A neutral Zn-site vacancy (site 1 of 4) in Mg3HgZn4Te8 (P3m1, trigonal) (48-atom host supercell) was studied in AM05 (remark: doubtful: the moment doesn't fit the electron count, so bands are partly filled on this k-mesh), where its cell spin magnetic moment equals 1.359 μ_B and its largest on-site spin moment equals 0.264 μ_B.

A Ti substitutional on Sc in ScInGaN3 (P-3m1, trigonal) (1 out of 8) was studied in DFT-LDA (remark: doubtful), where its cell spin magnetic moment equals 0.013 μ_B and its largest on-site spin moment equals 0.008 μ_B.